DFT results

Task: estimate the GFN1-xTB (tight binding) result for trigonal WSSe (P-3m1, no. 164) (-2.4% strain applied along the [1-100] axis).
Answer: lowest optical-branch frequency at the BZ center (negative for an imaginary mode) 22.86 1/cm

Task: estimate the GGA-PBE result for a sheet of MnBi2S4.
Answer: net magnetic moment μ 0.7 μ_B/atom

Task: estimate the GGA-PBE result for TaSiC2 (P63mc) (at 3 GPa).
Answer: volume 12 Å³ per atom

Q: What does GGA-PBEsol give for a free-standing 2D crystal of Hf4Se3S5 (biaxially strained in plane by +2.4%) (remark: doubtful)?
A: The energy relative to the unstrained structure is 11.02 meV per atom.

Task: estimate the GGA-PBEsol result for orthorhombic intermetallic AgInCu (Imm2, no. 44).
Answer: enthalpy of formation 0.0 eV per atom

Task: estimate the r2SCAN meta-GGA result for tetragonal HfZrN2 (hafnium zirconium nitride) (P4/mmm, no. 123) (biaxially strained by +1.6% in the (001) plane).
Answer: volume 12 Å³ per atom

Q: What does MS2 give for orthorhombic BaSr2Ru3O9 (barium strontium ruthenium oxide) (Cmmm, no. 65)?
A: The volume is 12 Å³ per atom.

Task: estimate the MS2 result for a sheet of SbBiSe2Te (remark: doubtful).
Answer: E_vac − E_CBM 4.3 eV

Q: What does GGA-PBE give for rock-salt AlAs (Fm-3m, no. 225)?
A: The DOS within ~0.2 eV of E_F is 0.420 states/eV per atom and the avg. Fermi velocity v_F is 7.424 10⁵ m/s.

Task: estimate the r2SCAN meta-GGA result for monoclinic In6As5Sb (Pm, no. 6) (sheared by +3% between the [010] and [100] axes).
Answer: energy relative to the unstrained structure 2.366 meV per atom and tangential stress 0.867 GPa

Task: estimate the AM05 result for LiCaP (P-62m) (remark: without LO-TO splitting).
Answer: highest Γ-point phonon frequency 397 1/cm

Task: estimate the GGA-PBEsol result for trigonal Zr2NbN3 (zirconium niobium nitride) (P-3m1, no. 164).
Answer: enthalpy of formation -1.7 eV per atom